First-principles data

| crystal | space group | functional | magnetic moment per atom [μB per atom] |
|---|---|---|---|
| Ir2Ni5SeTa2 | I4/mmm | r2SCAN+rVV10 | 0.00 |
| AgBeLiS4Si | I-4 | r2SCANh | 0.00 |